With HSE06 hybrid DFT, we obtain for B substituting for Te (site 2 of 2) in mitrofanovite Pt3Te4 [R-3m] (1 in 16) an electronic density of states near the Fermi level (within about 0.4 eV) of 0.272 states/eV per atom.
Calculations on Ni incorporated on the Ag sublattice in Au3Ag2In3 [P6_3/mcm] (1 of 8 replaced) with HSE12s yield an electronic density of states near the Fermi level (within about 0.4 eV) of 0.227 states/eV per atom.
With DFT-LDA, we obtain for In incorporated on the Al sublattice in Zn3Al [I4/mmm] (1 of 8 replaced) an electronic density of states near the Fermi level (within about 0.4 eV) of 0.319 states/eV per atom.
Calculations on a neutral Zr-on-Sc antisite (9-fold site) in Sc2Zr2BiAs [I4mm] (30 atoms per supercell) with HSE06 hybrid DFT yield an electronic density of states near the Fermi level (within about 0.4 eV) of 0.675 states/eV per atom.
Calculations on Y2IrNi [P4/mmm] with HSE06 hybrid DFT yield an electronic density of states near the Fermi level (within about 0.4 eV) of 0.426 states/eV per atom.
With r2SCAN meta-GGA, we obtain for a neutral Au-on-Sc antisite in ScPtAu [I4mm] (27-atom cell) an electronic density of states near the Fermi level (within about 0.4 eV) of 0.426 states/eV per atom.
Calculations on Ga incorporated on the Sn sublattice in SnSi3CGe3 [R3m] (1 of 4 replaced) with r2SCAN meta-GGA yield an electronic density of states near the Fermi level (within about 0.4 eV) of 0.106 states/eV per atom.
With r2SCAN+D3(BJ), we obtain for Hf4Se5Te3 [P3m1] (remark: doubtful: the average over energy may be far from the value at the Fermi level itself, and can even change the other way) an electronic density of states near the Fermi level (within about 0.4 eV) of 0.165 states/eV per atom.
Calculations on Pt5Se8Te2 [P-3m1] with DFT-LDA yield an electronic density of states near the Fermi level (within about 0.4 eV) of 0.325 states/eV per atom.
With rMS-RPBEl, we obtain for Pd incorporated on the Si sublattice in Cr3Si-type Mo3Si (1 of 8 replaced) an electronic density of states near the Fermi level (within about 0.4 eV) of 0.476 states/eV per atom.
Calculations on a neutral P-site vacancy (site 2 of 2) in Sc6P3As2Sb [C2/m] (36 atoms per supercell) with vdW-DF2 yield an electronic density of states near the Fermi level (within about 0.4 eV) of 0.256 states/eV per atom.
Calculations on Hf incorporated on the Sc sublattice in ScPdNiGa [F-43m] (1 of 8 replaced) with r2SCAN meta-GGA yield an electronic density of states near the Fermi level (within about 0.4 eV) of 0.559 states/eV per atom.